DFT results

Compound, Case, Method, Longest distance from Os to its first shell of neighbours [Å], Strain normal to the (010) plane [%]
RuB2-type osmium diboride, under biaxial strain of -1.2% in the (010) plane, GGA-PBEsol, 2.258, 0.804